PtCo2NiB4 (Pm) by PET-OMat-S (machine-learned potential) → cell volume per atom 8.6 Å³/atom
ordered Ge0.875Si0.125 (C2/m), +0.5% biaxial strain parallel to (001) by Tersoff (force field) → cell volume per atom 22.5 Å³/atom